Calculated properties

r²SCAN predicts that tetragonal Al3Nb in I4/mmm (D0_22, uniaxial-stress compression along [100], lateral stresses relaxed to zero) (remark: past the first instability in r2SCAN) has a lowest phonon frequency at 12% compressive strain (small-supercell wavevectors, translational modes excluded, negative if imaginary) of -2.18 THz.
LDA + Kubo-Greenwood on PBEsol geometries predicts that randomly placed Cl atoms on W sites in W in Im-3m (12.0 per 100 lattice sites, atoms at rest, averaged over directions) (remark: spin-orbit coupling, which is left out, would probably raise it; the lattice partly rebuilt itself on relaxing) has a residual resistivity ρ0 of 115 micro-ohm cm and a residual electrical resistivity normalized by defect concentration of 9.6 μΩ cm per % of sites.